Simulation summary

[HSE] wurtzite AlN in P63mc, Sc on Al's site next to Sc on Al's site, in its lowest form at each charge (remark: not checked against measurements): lowest principal elastic dipole moment at charge 0 (positive sign: defect expands the lattice) = 12.1 eV, median of the three elastic dipole tensor eigenvalues for the defect with charge 0 (positive when the crystal tends to expand) = 21.8 eV, highest principal component of the elastic dipole tensor, P_max (charge state 0, positive for expansion of the host) = 22.2 eV
[HSE06 on r2SCAN geometries] 3C polytype of SiC (F-43m) with indium substituting for 3.7% of the carbon at a dopant density of 1.8×10²¹ cm⁻³, periodically repeated neutral dopants, lattice constants fixed at the undoped r2SCAN values, no SOC (remark: not checked against measurements; dopant states pin the Fermi level, so the carrier count is an estimate): rms electron–defect scattering matrix element of the dopant multiplied by supercell volume Ω, for q = 0.96 Å⁻¹ at 0.89 eV from the conduction band edge = 140 eV Å³
[r2SCAN with a full core hole] amorphous Ga-Zn-O with Ga:Zn = 5:1, O atom (neighbours Ga at 1.82 Å (which has 4 O), Ga at 1.91 Å (4 O), Ga at 2.06 Å (6 O); 2.67 Å from the defect) at an O vacancy (charge 0; the missing O was bonded to 3 Ga; nearest metals Ga at 1.6 Å, Ga at 1.6 Å, Ga at 2.3 Å, Ga at 3.3 Å and Ga at 3.7 Å) (remark: such values missed their lab check; a learned potential made the glass): O K-edge XANES onset shift (same atom, with defect minus without) = -0.20 eV, O K-edge XAS spectral centroid relative to that of the same atom in the absence of the defect = -0.04 eV
[DD-r2SCAN] monoclinic HfO2 in P21/c, no. 14, oxygen self-interstitial paired with the hydrogen interstitial, spin state with total moment 1 μB for defect charge 0 and 0 μB for defect charge -1 (remark: one charge is never the lowest (negative U); such values missed their lab check): lattice relaxation energy in charge state 0, starting from the relaxed structure of charge state -1 = 1.53 eV, HR factor, q = 0, starting at the q = -1 geometry = 45, effective phonon frequency ħΩ for charge state 0 in the 0/-1 configuration coordinate diagram = 30 meV, lattice relaxation energy in charge state -1, starting from the relaxed structure of charge state 0 = 1.79 eV, HR factor, q = -1, starting at the q = 0 geometry = 52, effective phonon frequency ħΩ for charge state -1 in the 0/-1 configuration coordinate diagram = 31 meV
[r2SCAN+rVV10] hydroxylated rutile SnO2(110), with 4.7 terminal OH and 4.7 bridging OH per nm², reaction O-H* + SnMe(NMe2)3 → O-SnMe(NMe2)2* + HNMe2 (first ligand exchange), 1.29 nm² cell (remark: sensitive to the slab's thickness): ΔZPE_ads before reaction = 0.00 eV, change in zero-point energy from the separated reactants to the separated products = 0.02 eV
[TASK] an O vacancy with added S near the interface of amorphous SiO2 on amorphous InGaZnO4, 0.8 Å into the amorphous InGaZnO4 from interface 1 (remark: one site in one model; the passivant doesn't stay bonded at the defect; includes a wider rearrangement of the stack; an unsure charge correction; its depth differs with its charge; the same calculation in HSE06 missed its lab check): (+6/0) charge transition level above the VBM of amorphous InGaZnO4 = 1.24 eV
[B3LYP-D4/C-PCM] the aqueous cleavage of the Si-O bond of Si(OH)3-OAs(OH)2 (a cluster model of arsenic-doped oxide) by HO2⁻ (keeping its O-O bond), 3 further explicit waters, etchant at 1 mol/L, associative path (remark: this method missed its lab check): Gibbs free energy at 25 °C of the upper point relative to the lower point (points taken from the ωB97M-V barrier) = 59.8 kJ mol⁻¹
[HSE06 on r2SCAN geometries] amorphous In-Ga-O with In:Ga = 1:1, O atom (bonded to 3 Ga; 3.23 Å from the defect) at an O vacancy with one H 3.0 Å away (charge +1; as H on metal; the missing O was bonded to 2 In and 2 Ga; the metals nearest to the vacant site are In at 2.2 Å, Ga at 2.4 Å, Ga at 2.4 Å, In at 2.8 Å and Ga at 3.4 Å) (remark: such values missed their lab check; a learned potential made the glass): ¹⁷O NMR quadrupolar coupling parameter C_Q = 5.33 MHz
[PBEsol (partly with r2SCAN force constants) + T-matrix and Boltzmann transport] w-InN, silicon replacing indium, defects of charge +1 at 1×10²⁰ cm⁻³, no scattering by free electrons or holes, mean over crystal directions (remark: the same calculation in r2SCAN missed its lab check on dopants that give free carriers; the host's gap nearly or wholly closes in this functional): lattice thermal conductivity at 300 K with defect scattering from the mass difference only = 69.1 W/mK
[PBEsol on rescaled r2SCAN geometries] Ru in P63/mmc, no. 194, Ti-H pair (Ti on Ru's site and interstitial H), 96-atom host supercell (remark: not checked against measurements): binding energy E_b in the most energetically favorable arrangement identified (positive values indicate attraction) = 0.167 eV
[HSE] near-interface Al-O bond (regular, non-defective) in the Al2O3/In0.5Ga0.5As(110) stack, 1.8 Å into the amorphous Al2O3 from interface 1, the upper (110) face of In0.5Ga0.5As against Al2O3, total charge 0, reaction: Al-O + H2 → Al-H + H-O (remark: one path at one site in one model; may include a change elsewhere in the stack; not checked against measurements): relative energy of the initial state (zero: separated neutral site and H2 gas molecule) = 0.37 eV, relative energy of the transition state (zero: separated neutral site and H2 gas molecule) = 1.08 eV, final-state energy, E_FS, with the bare neutral site and H2 in the gas phase as the energy zero = 0.96 eV
[PBEsol on HSE06 geometries] m-ZrO2, lanthanum replacing zirconium paired with germanium replacing zirconium, charge 0, spin 1/2, about C1 symmetry, nucleus: Ge with 6 O at 1.87 to 2.03 Å, part of the defect, 2.92 Å from the atom with the most spin (remark: a lower, rearranged state exists): ⁷³Ge quadrupolar coupling constant = 5.59 MHz, N↑ − N↓ in the atom's Voronoi cell = -0.003 electrons
[r2SCAN+rVV10] beta-Si3N4 (0001) surface, 6.0 NH2/nm² + 6.0 NH/nm², reaction N-H* + FeCp2 → N-Fe(C5H5)* + CpH (first ligand exchange), in-plane supercell area 1.50 nm²: ΔZPE_ads before reaction = 0.02 eV, change in zero-point energy from the separated reactants to the separated products = -0.12 eV
[optB88-vdW//rev-vdW-DF2] Rh(C2H4)2(acac) adsorbed on Rh(111) precovered with 15.9 Zn per nm², 1.57 nm² cell, acac: acetylacetonate (remark: the same calculation in rev-vdW-DF2 missed its lab check on clean surfaces; it may split as it lands; it binds differently on the clean surface): adsorption energy penalty vs. the clean surface (positive = weaker binding) = 1.46 eV
[r2SCAN + one-dimensional multiphonon theory with HSE06 coupling] periclase (MgO), hafnium replacing magnesium, spin state with total moment 0 μB for defect charge +2 and 1 μB for defect charge +1 (remark: from an extrapolated curve; other routes probably dominate; such values missed their lab check badly, and real capture can be far faster): electron capture cross section by direct multiphonon emission at 300 K for the defect in charge state +2 = 5.2e-17 cm²
[binary-encounter-Bethe (BEB) theory on G0W0 levels//ωB97X-D3(BJ)] gaseous BO(OH), name: hydroxooxoboron (remark: not checked against measurements): electron impact energy at maximum σ_ion = 94 eV
[rev-vdW-DF2] CH on Ir(100), slab cell with a surface area of 1.19 nm²: eΦ at an adsorbate coverage of 6.7 per nm² = 4.53 eV, mean net charge per adsorbate from Bader analysis, coverage 6.7 per nm² = -0.42 e, eΦ at an adsorbate coverage of 7.6 per nm² = 4.42 eV, mean net charge per adsorbate from Bader analysis, coverage 7.6 per nm² = -0.41 e, eΦ at an adsorbate coverage of 8.4 per nm² = 4.30 eV, mean net charge per adsorbate from Bader analysis, coverage 8.4 per nm² = -0.39 e
[r2SCAN+rVV10] amorphous-phase HfSiO4, reaction Hf-O + HBr → Hf-Br + H-O of one molecule with one Hf-O bond, minimum over the sampled bonds of this type (remark: this method missed its lab check on reaction energies; a learned potential made the glass; the search is unsure in glasses with a metal; the attacked bond doesn't fully break): E(product) − E(empty glass) − E(free molecule) = -1.38 eV
[harmonic transition-state theory on r2SCAN+rVV10//rev-vdW-DF2] the reaction WCl5* → WCl4* + Cl* on Si-terminated tetragonal WSi2(112) precovered with 7.2 H per nm², 1.24 nm² cell (remark: the same calculation in rev-vdW-DF2 missed its lab check on clean surfaces' barriers; the layer rearranges into a higher form than its reference, and a lower one may exist; the surface itself rearranges; may be too fast, as any rise to the separated fragments isn't counted): log10 of the forward rate coefficient in s⁻¹ at 200 °C = 4.3, log10 of the forward rate coefficient in s⁻¹ at 300 °C = 5.7, log10 of the forward rate coefficient in s⁻¹ at 400 °C = 6.6
[transition-state theory on r2SCAN+rVV10] amorphous-phase GeSe2, reaction Ge-Se + H2S → Ge-SH + H-Se of one molecule with one Ge-Se bond, single typical site: bond length 2.36 Å, Ge under attack with 4 Se neighbors, departing Se with 2 Ge neighbors and a bond angle of 102° (remark: not checked against measurements; a learned potential made the glass; no tunnelling or back reaction): common logarithm of the preexponential factor A in s⁻¹ (T = 25 °C, zero-point contribution included) = 13.4, log₁₀ k (k in s⁻¹, from the reactant complex, 400 °C) = 8.3, log10 of the reaction rate per bond in s⁻¹ at 400 °C, in equilibrium with the gas at 1 bar = -3.2, common logarithm of the preexponential factor A in s⁻¹ (T = 400 °C, zero-point contribution included) = 12.6, log₁₀ k (k in s⁻¹, from the reactant complex, 900 °C) = 9.9, log10 of the reaction rate per bond in s⁻¹ at 900 °C, in equilibrium with the gas at 1 bar = 0.2
[GGA-PBEsol] Gd-doped wurtzite GaN with Gd on 33.3% of cation sites, (0001) film biaxially strained by +3%, one Ga32Gd16N48 SQS, P reversal in 48 f.u., lowest path found, path unconstrained (remark: not checked against measurements): energy barrier to polarisation reversal, ΔE_b = 45.4 meV per formula unit
[r2SCAN+rVV10] shorted ferroelectric capacitor with P4mm KNbO3(001) meeting the terminal Ni plane of NiAl(001) at both interfaces, 16 cation planes thick, ending in NbO2 below and KO above, CsCl-type NiAl strained to fit the film, abrupt single-domain model, polarized toward the top interface, reached by spontaneous reversal from the opposite polarity (remark: not checked against measurements): ε_zz at the film center (relative to bulk at the same in-plane lattice) = -0.2 %, bulk ⟨Δz⟩ (mean out-of-plane polar cation–anion offset) = 0.14 Å
[PBEsol on HSE06 geometries] bixbyite In2O3 in Ia-3, no. 206, zinc replacing indium paired with nitrogen replacing oxygen, charge +1, spin 1/2, on the In site with 6 O at a mean 2.19 Å, about C1 symmetry, nucleus: In with 5 O at 2.16 to 2.20 Å and 1 N at 2.27 Å, 2.27 Å from the atom with the most spin: NQCC of ¹¹⁵In = 123 MHz, N↑ − N↓ in the atom's Voronoi cell = 0.000 electrons
[r2SCAN ΔSCF on r2SCAN+rVV10 geometries] amorphous SiO2 bearing 4.1 OH groups per square nanometer, W atom (in Cl4W; bonded to 4 Cl, and to 2 O of the surface) of the adsorbed product of the step O-H* + O-WCl5* → (O)2WCl4* + HCl (earlier: WCl6 binds at O-H and loses Cl as HCl), θ = 0.69 nm⁻² (remark: its lab check passed, but had no case like this; one small patch, and a learned potential made the glass; the surface is metastable, as it has a lower form; its calibration, in a metal, may not carry over; the product may have lower forms; less sure, as electrons probably drifted into a level that the hole pulls down; functionals disagree widely; less sure for a transition metal in a compound): W 4f7/2 core-level binding energy (CLBE, from the surface's pre-adsorption vacuum level, aligned to one measured peak) = 42.38 eV
[r²SCAN] TaN in P-62m, no. 189, iron replacing nitrogen (remark: not checked against measurements; may not be converged with the cell's size): Fe impurity formation energy, referenced to bulk Fe and N2 = 7.00 eV
[optB88-vdW//rev-vdW-DF2] the reaction H2* + Cl* → HCl* + H* on Ni/Si-terminated NiSi(010) (axes b < a < c) (remark: not checked against measurements): energy of reaction with all species adsorbed separately = 0.73 eV
[r2SCAN+rVV10] polar orthorhombic (Pca21) Hf0.5Zr0.5O2 with Mg on 3.12% of the cation sites and compensating vacancies on 1.56% of the O sites, (001) film at +1% biaxial strain, one quasi-random Zr16Hf15MgO63 cell, uniform polarization reversal with oxygen crossing the cation planes, through Pbcm: average relative displacement of anions and cations on polarization reversal = 0.715 Å, mean effective charge of an anion over its switching displacement = -2.03 e
[r²SCAN] amorphous In-Ga-O with In:Ga = 1:5, In atom (with a share of the trapped electrons; neighbours O at 2.11, 2.13, 2.18, 2.42 and 2.43 Å; nearest metal Ga at 2.63 Å; 3.1 Å from the defect) at interstitial H (charge -1; as a hydroxyl; nearest metals Ga at 2.5 Å, Ga at 2.5 Å, Ga at 2.6 Å, Ga at 2.6 Å and Ga at 2.9 Å) (remark: not checked against measurements; a learned potential made the glass; metals trap two of the electrons, and in HSE06 such forms are almost never as stable as charge +1; includes a lasting rearrangement of the glass; without the cell's charged background, about 0.2 eV higher per unit of positive charge; with the core hole its sign may differ): initial-state In 1s binding energy relative to the average for indium in the defect-free film = -0.11 eV, initial-state contribution to the In 1s binding energy shift, referenced to the same atom with no defect present = -0.30 eV
[r2SCAN+rVV10] Ge(111), with one H on each top Ge atom, etch step (*Ge)Ge(OH)3 + H2O(g) → *GeH + Ge(OH)4(g) (H2O breaking the last Ge-Ge back bond; once the site has reacted with 2 H2O), 1.25 nm² cell (remark: not checked against measurements): adsorption energy E_ads before reaction (negative = exothermic) = -0.51 eV
[r²SCAN] NiAl in Pm-3m, no. 221, He trapped at a vacancy of Al (remark: not checked against measurements; the lone vacancy reconstructs, with one Ni atom moved from its own site to a site of Al): log₁₀ c_v for 50% He trapping at 100 °C (c_v in vacancies per host atom) = -40.4, log₁₀ c_v for 50% He trapping at 400 °C (c_v in vacancies per host atom) = -22.1, log₁₀ c_v for 50% He trapping at 800 °C (c_v in vacancies per host atom) = -13.6
[r²SCAN] HfZrO4 in Pc, no. 7, titanium replacing hafnium paired with gallium replacing hafnium, chemically ordered alloy, most stable configuration at every charge state (remark: the pair may not be bound; not checked against measurements): triple acceptor level (-3/-2) above E_v = 4.32 eV, pressure coefficient of the energy separation from the VBM up to the (-2/-3) level = 25 meV/GPa, pressure derivative of the (-2/-3) level depth below the conduction-band minimum = -12 meV/GPa
[r²SCAN] rutile GeO2, barium replacing germanium (remark: this charge state isn't settled): Bader charge of the Ba atom in charge state +1 = 1.88 e